First-principles data

Crystal  Symmetry  Functional  Result
Fe₉Mo₂Sc  R3̄m  r2SCAN + spin-orbit coupling  MAE density -0.76 MJ/m³; MAE -0.084 meV per magnetic atom; net spin magnetization 1.49 T
SrCaAg2Zn2  P-3m1  r2SCAN  density of states at the Fermi level 0.52 per eV per atom